[PBEsol+SOC] CrIr2Sn (Fm-3m, no. 225): electronic density of states near the Fermi level (within about 0.2 eV) = 0.777 states/eV per atom, largest on-site spin moment = 2.927 μ_B, maximum magnitude of the site-projected orbital moment = 0.102 μ_B
[r²SCAN] Zr6B3N2 (C2/m, no. 12): mean B-site bond distance (CN = 6) = 2.398 Å
[GGA-PBEsol] Fe2Ni5Zn (I4/mmm, no. 139): electronic density of states near the Fermi level (within about 0.2 eV) = 0.835 states/eV per atom, spin polarization near E_F = -50.16 %, largest on-site spin moment = 2.550 μ_B
[HSE] SrHfN2O8 (P-3, no. 147): calculated E_gap = 5.74 eV
[GW (G₀W₀@PBE)] elemental sulfur (S) (P3221, no. 154), under 0.5 GPa: calculated E_gap = 3.51 eV; vs measured: S (native sulfur, Fddd) at ambient pressure: band gap = 2.6 eV (approximate)
[LAK] LaPtPO (P4/nmm, no. 129): electronic density of states near the Fermi level (within about 0.2 eV) = 0.298 states/eV per atom
[r²SCAN] NbMo4PtAl2 (Pm, no. 6): unit cell dimension a = 4.896 Å, b = 4.932 Å, c lattice constant = 5.141 Å, density = 9.708 g/cc, mean NN distance = 2.543 Å, β (conventional cell) = 90.11 deg
[GGA-PBEsol] LiAgAlGaS4 (I-4, no. 82): C33 = 75.03 GPa, C44 = 30.87 GPa, Poisson's ratio ν_H in the Hill approximation = 0.332, longitudinal wave speed c_L in a polycrystal = 5.013 km s⁻¹, transverse sound velocity v_t of the polycrystalline aggregate = 2.512 km s⁻¹, θ_D from the mean sound velocity = 307.8 K